Computed values

With DD-PBE0 on HSE06 geometries, we obtain for a Ti–vacancy defect pair (Ti_{Hf}–v_{O}) in monoclinic HfO₂ (charge 0, spin 1, on the O site with 3 Hf at a mean 2.08 Å, about C1 symmetry, nucleus: Hf with 7 O at 2.05 to 2.25 Å, 6.19 Å from the atom with the most spin) (remark: hardly checked against measurements for such a metal; the isotropic part lacks core polarization) an isotropic hyperfine coupling constant of ¹⁷⁷Hf of 5.18 MHz and a ¹⁷⁷Hf anisotropic hyperfine parameter b (A∥ = a + 2b) of 0.22 MHz.